Cd2Zn4S3Te2Se (Cm) by GGA-PBE => energy of mixing from Cd2Zn4S3Te3 and Cd2Zn4S3Se3 in the Cm structure 21.95 meV/atom